Computed values

gas-phase ligand exchange Ru(CH2CHCH2)2(cod) + BH3 ⟶ RuH(CH2CHCH2)(cod) + BH2CH2CHCH2, cod: 1,5-cyclooctadiene / ωB97M-V//ωB97X-D3(BJ) (remark: not checked against measurements; one step's saddle wasn't found in DFT) / enthalpy of the singlet transition state for step 1 of 2 relative to the separated reactants at 298 K 41.1 kJ/mol
gas-phase ion-pair formation e⁻ + Mg(NHMe)(NEtMe) → Mg(NEtMe)⁻ + NHMe⁺ (rearranged) + e⁻ / PBE0-D3(BJ)//ωB97X-D3(BJ) (remark: not checked against measurements) / thermochemical onset at 0 K 7.99 eV
Mo(110)/wz-Al0.67Sc0.33N(0001)/Mo(110) heterostructure under short-circuit conditions, 8 cation planes thick, ordered alloy with zigzag chains of the rarer cation, bcc Mo strained to fit the film, abrupt single-domain model, with Pt in place of the metal of the electrode's first plane at its top interface / PBEsol with a finer k-mesh on r2SCAN+rVV10 geometries (remark: not checked against measurements; an electrode reconstructed) / energy difference between the two polarisation directions (upward minus downward) -1.45 J/m^2
amorphous Ga2O3, Ga atom (bonded to 4 O; 3.85 Å from the defect) at interstitial H (charge -1; as a hydroxyl; nearest metals Ga at 2.4 Å, Ga at 2.4 Å, Ga at 2.6 Å, Ga at 2.6 Å and Ga at 2.6 Å) / DFT (r2SCAN) (remark: such values missed their lab check; a learned potential made the glass; metals trap two of the electrons; includes a lasting rearrangement of the glass) / ⁷¹Ga NMR quadrupolar coupling parameter C_Q -19.1 MHz / electric field gradient asymmetry parameter 0.64
amorphous In-Ga-Zn oxide (In:Ga:Zn = 2:3:1), In atom (neighbours O at 2.05, 2.10, 2.12, 2.13 and 2.21 Å; nearest metal Ga at 3.04 Å; 4.11 Å from the defect) at an O vacancy (charge +1; the missing O was bonded to 1 In and 2 Ga; nearest metals Ga at 1.8 Å, In at 2.0 Å, Ga at 2.2 Å, Zn at 3.0 Å and In at 3.2 Å) / LAK on r2SCAN geometries (remark: a learned potential made the glass; this form is never the stable one in HSE06) / atomic s spin population ρs in the PAW sphere 0.002 electrons / atomic p spin population (PAW sphere) 0.002 electrons / net spin of d character in the atom's projector augmented-wave sphere 0.001 electrons
hexagonal germanium dioxide, Si on the Ge site, charge 0, C2 symmetry, local vibrational mode: the 3rd highest of 10 / DFT (r2SCAN) (remark: may lie within the host's longitudinal optical band) / kinetic energy distribution (KED) fraction for the more strongly contributing of 2 O atoms located 1.62 Å from the defect Si 0.30 / mode kinetic energy fraction on O at 1.63 Å from the defect's Si 0.24 / KE(defect Si)/KE(mode) 0.20 / KE(O)/KE(mode) for O at 1.62 Å from defect Si (lower ratio of 2 such atoms) 0.08
gas-phase dissociative ionization e⁻ + ScCl3(PMe3) → ScCl3 + PMe3⁺ + 2 e⁻ / ωB97M-V//ωB97X-D3(BJ) (remark: not checked against measurements) / thermochemical onset at 0 K 9.34 eV
a-InGaZnO (In:Ga:Zn = 4:1:1), O atom (bonded to 1 In, 1 Ga and 1 Zn at 1.85 to 2.13 Å), quenched sample no. 6, free of defects / r2SCAN with semicore states (remark: such values missed their lab check; a learned potential made the glass) / ¹⁷O quadrupole coupling C_Q (eQV_zz/h) 4.23 MHz
wurtzite-structure ZnO with 25% of its cation sites occupied by Be, (0001) film, εxx = εyy = -1%, single SQS cell (Zn36Be12O48) / r2SCAN+rVV10 / mean internal coordinate u 0.3760
monoclinic zirconia in P2_1/c, pair made of Y on the Zr site and Mg on the Zr site, ground-state configuration in each charge state / hybrid DFT (HSE06) (remark: the supercell may bias an open shell's anisotropy; not checked against measurements) / formation energy sensitivity to equibiaxial tensile strain in the (001) plane for the defect with charge 0, ∂E_form/∂ε -87 meV/% / ∂E_form/∂ε for [100] uniaxial loading with free lateral relaxation, tensile strain positive, charge 0 -67 meV/%
amorphous indium zinc oxide with an atomic In:Zn ratio of 1:2, H atom (neighbours Zn at 1.75 Å (which has 5 O), Zn at 1.77 Å (4 O); nearest O at 2.44 and 2.54 Å) at an O vacancy with one H 2.0 Å away (charge 0; as H on metal; the missing O was bonded to 2 In and 2 Zn; the metals nearest to the vacant site are Zn at 1.9 Å, In at 2.0 Å, In at 2.2 Å, Zn at 3.0 Å and Zn at 3.3 Å) / DFT (r2SCAN) (remark: not checked against measurements; a learned potential made the glass; it may ionize in a larger cell; this form is never the stable one in HSE06) / ¹H isotropic hyperfine coupling constant 138 MHz / smallest-magnitude principal value of the ¹H hyperfine tensor 136 MHz / ¹H hyperfine coupling tensor principal component (intermediate in magnitude) 137 MHz / largest-magnitude eigenvalue of the ¹H hyperfine matrix 141 MHz
polar orthorhombic (Pca21) HfO2 with Ce on 12.5% of the cation sites, (111) film at -2% biaxial strain, one quasi-random Hf28Ce4O64 cell, uniform polarization reversal through the tetragonal structure / DFT (PBEsol) (remark: the same calculation in r2SCAN+rVV10 missed its lab check; the tetragonal structure is distorted; real films switch at far lower fields) / intrinsic coercive field from max. dE/dP along the path, forward switching 17.5 MV/cm / intrinsic coercive field from max. dE/dP along the path, backward switching 11.7 MV/cm
cleavage of Si3H8* into SiH3SiH2SiH2* and H* on NiSi(111) with Ni/Si termination and 1.9 preadsorbed Cp per nm², periodic surface cell of 1.54 square nanometres / r2SCAN+rVV10//rev-vdW-DF2 (remark: the same calculation in rev-vdW-DF2 missed its lab check on clean surfaces' barriers; getting through the layer probably has a higher barrier; the clean surface's cell may differ in width; the top lies below the separated reactants or products) / transition-state destabilization relative to the clean surface, both energies referenced to the gas (positive = less stable) 0.23 eV
tetragonal silica in P4_2/mnm, (001) cleavage, rutile structure, cleaved between atomic layers 1.33 Å apart, both surfaces terminated by Si and O / DFT (r2SCAN) / unrelaxed separation energy at an opening displacement of 1.4 Å 7.851 J/m^2 / unrelaxed separation energy at an opening displacement of 1.9 Å 8.852 J/m^2 / unrelaxed separation energy at an opening displacement of 2.6 Å 9.378 J/m^2 / unrelaxed separation energy at an opening displacement of 3.6 Å 9.573 J/m^2 / unrelaxed cleavage energy at full separation 9.620 J/m^2
reaction CH4* → CH3* + H* on Si-terminated C54-TiSi2(111) precovered with 10.3 CH3 per nm², periodic surface cell of 1.36 square nanometres / harmonic transition-state theory on RPBE//rev-vdW-DF2 (remark: the surface itself rearranges; the layer rearranges into a lower form than its reference; the layer has a lower arrangement that the search missed; the barrier may be too high, as the path starts above the reactants' lowest state; counts from the reactant's rearranged layer; the top may be too high, as its layer is in a higher form than the reactant's; may include a further rebuilding of the surface) / 200 °C forward rate constant, log10(k/s⁻¹) -31.0 / 300 °C forward rate constant, log10(k/s⁻¹) -24.0 / 400 °C forward rate constant, log10(k/s⁻¹) -19.1
Si dangling bond (backed by two O and one Si) with added Br near the interface of SiO2 on Si0.75Ge0.25(110) strained to Si, d_int = 1.4 Å (in a-SiO2, from interface #1) / HISS (remark: one site in one model; shallow levels aren't counted; a lower structure may be missing) / defect charge q stable over the whole Si0.75Ge0.25 bandgap 0.00 e
free-standing HfO2 slab (parent phase: polar orthorhombic Pca21, orientation: (100), cation layers: 6), polar axis c, 1×2 cell, bare, doped with 1 N for O and 1 F for O per 51 Å² cell, dopants in the second cation layer / r2SCAN on r2SCAN+rVV10 geometries (remark: the same calculation in r2SCAN+rVV10 missed its lab check; the doped film is only metastable; the doped film is only metastable with the dopants in the middle) / segregation energy relative to the middle of the film (negative if favorable) -0.124 eV per N
cubic cobalt disilicide in Fm-3m, Be diffusing by the vacancy mechanism, replacing silicon, with a silicon-site vacancy as its partner / DFT (r2SCAN) (remark: not checked against measurements; an upper bound; activation energies built on it missed their lab check) / 3D migration barrier 1.69 eV / E_saddle,max (solute hops) − E_min (solute–vacancy pair) 0.89 eV
the reaction SiH3Cl* → SiH2Cl* + H* on Si-terminated TaSi2(10-12) precovered with 7.9 Br per nm², 1.53 nm² cell / harmonic transition-state theory on RPBE//rev-vdW-DF2 (remark: the surface itself rearranges; the layer rearranges into a higher form than its reference, and a lower one may exist; an adsorbed state may be short-lived; the layer has a lower arrangement that the search missed; may include a further rebuilding of the surface) / log10 of the reverse rate constant in s⁻¹ at 300 °C, per site at unit coverages 4.7
interstitial hydrogen close to the interface of a-Al2O3 on 1L MoS2, monolayer MoS2, 0.4 Å from interface 1, O CN = 1 at q = +1, S CN = 1 at q = -1 / r2SCAN+rVV10 (remark: one site in one model; includes a wider rearrangement of the stack; its depth differs with its charge; the same calculation in HSE06 missed its lab check) / U_eff = E(q+1) + E(q−1) − 2E(q) at q = 0 -2.01 eV
amorphous indium gallium oxide with an atomic In:Ga ratio of 3:1, O atom (bonded to 3 In and 1 Ga; 3.10 Å from the defect) at an O vacancy (charge 0; the missing O was bonded to 2 In and 2 Ga; nearest metals Ga at 1.5 Å, Ga at 1.7 Å, In at 2.5 Å, In at 2.7 Å and In at 3.6 Å) / DFT (r2SCAN) (remark: such values missed their lab check; a learned potential made the glass) / ¹⁷O quadrupole coupling C_Q (eQV_zz/h) -1.22 MHz / electric field gradient asymmetry parameter 0.66
HfZrO4 in Pc, La on Zr's site next to Si on Hf's site, polar orthorhombic phase, Hf and Zr in alternate (001) planes, charge 0, spin 1/2, about C1 symmetry, nucleus: Si with 4 O at 1.66 to 1.70 Å, part of the defect, 2.81 Å from the atom with the most spin / r2SCAN on HSE06 geometries (remark: a lower, rearranged state exists) / net spin within the atom's Voronoi cell -0.002 electrons
GaN(10-10) with all outermost Ga and N atoms singly capped by F and H respectively, etch step *Ga + *NH2 + HF(g) → *Ga-F + NH3(g) (HF turning NH2 into NH3; once the site has reacted with 1 HF), lateral cell size: 0.99 nm² / RPBE//r2SCAN+rVV10 (remark: not checked against measurements) / adsorption energy E_ads before reaction (negative = exothermic) -0.23 eV / ΔE (separated reactants → separated products) -0.33 eV / reaction energy from separated reactants to separated products at the most favorable site found -0.73 eV / E(adsorbed products) − E(separated reactants) -0.07 eV
the aqueous cleavage of the Si-O bond of Si(OH)3-OGe(OH)3 (a cluster model of SiGe's oxide) by H3PO4 with H3O⁺, 3 further explicit waters, etchant at 1 mol/L, its parts already together, a second alternative to the lowest path found, associative path / PBE0-D3(BJ)/SMD//B3LYP-D4 (remark: this method missed its lab check) / Gibbs energy of activation at 25 °C taken as the largest increase from the reactants or any preceding minimum 58.6 kJ/mol